Computed values

[DFT-r2SCAN] Ti4Co3Ir (R-3m): V_zz(Ir) = -3.07 ×10²¹ V/m², η_Q(Ir) = 0.00, absolute value of the nuclear quadrupole coupling constant of iridium = 60.5 MHz, highest zero-field quadrupole resonance frequency of the Ir nuclei = 30.3 MHz
[r2SCAN with spin–orbit coupling] Cu4BaAs2 (#166) (remark: The undoped crystal's own electrons and holes change the coefficient by 10 μV/K or more up to 10²¹ per cm³ at 300 K, up to 10²¹ at 600 K and up to 10²¹ at 900 K, and the second set's often at heavier doping and lower temperature too. Those values, of which some even have their sign reversed, hang on the overlap, and on giving electrons and holes the same relaxation time. r2SCAN can close a real gap): intrinsic a-axis thermopower at 300 K = 1 μV K⁻¹, intrinsic a-axis thermopower at 600 K = 7 μV K⁻¹
[HSE06 with spin–orbit coupling] In2Bi2Se5 (#164), electrons in the conduction band: peak thermoelectric power factor per relaxation time at 300 K = 3.2 ×10¹⁰ W/(m K² s)
[r2SCAN with HSE06 band edges] baddeleyite-type NbON (#14), cobalt-on-niobium substitution (CoNb), chemical potentials set by the host's decomposition products (remark: further charges may be stable): formation energy E_f of the defect with charge -4 for a Fermi level at the top of the valence band = 13.94 eV
[GW (G0W0 from r2SCAN)] ZnO (#160): computed E_g (direct) = 3.02 eV, computed E_g (with SOC) = 2.99 eV, computed smallest direct gap including spin–orbit coupling (SOC) = 2.99 eV [measured: ZnO (P63mc): band gap 3.2 eV (300 K); ZnO (hexagonal): band gap 3.3 eV (4 K, direct)]
[r2SCAN+rVV10] Ba2KO (#67): magnetization M = 0.04 μB/atom
[DFT-r2SCAN] Pt2IrFe (#65): V_zz(Pt) = -3.70 ×10²¹ V/m², η_Q(Pt) = 0.55
[HSE06 with spin–orbit coupling] Cu2AgSbS4 (#121): intrinsic a-axis conductivity per unit relaxation time (σ_a/τ) at T = 600 K = 0.0026 ×10¹⁸ per Ω m s, intrinsic a-axis conductivity per unit relaxation time (σ_a/τ) at T = 900 K = 0.054 ×10¹⁸ per Ω m s, relaxation-time-normalized electrical conductivity of the undoped crystal parallel to the c axis at 600 K = 0.0034 ×10¹⁸ per Ω m s, relaxation-time-normalized electrical conductivity of the undoped crystal parallel to the c axis at 900 K = 0.067 ×10¹⁸ per Ω m s
[HSE06 with spin–orbit coupling] Cu2CsICl2 (#11), mobile holes (h⁺): S at carrier concentration 1e+18 cm⁻³ and T = 900 K = 731 μV K⁻¹, S at carrier concentration 1e+19 cm⁻³ and T = 900 K = 533 μV K⁻¹, S at carrier concentration 1e+20 cm⁻³ and T = 900 K = 335 μV K⁻¹, S at carrier concentration 1e+21 cm⁻³ and T = 900 K = 139 μV K⁻¹
[r2SCAN with spin–orbit coupling] LiGaV4O8 (I-4): MAE/V = 0.25 MJ/m³, anisotropy energy E_ani = 0.057 meV per magnetic atom
[DFT-r2SCAN] Au4Ag3La2 (#69), Mössbauer signal from 197Au nuclei: nuclear quadrupole splitting of Au = -1.61 mm/s, V_zz(Au) = -13.7 ×10²¹ V/m², η_Q(Au) = 0.81
[r2SCAN with spin–orbit coupling] Fe13Ni3 (Amm2): MAE/V = 0.16 MJ/m³, anisotropy energy E_ani = 0.012 meV per magnetic atom, μ₀H_a = 0.17 T, κ (magnetic hardness) = 0.19, BH_max limit = 297 kJ/m³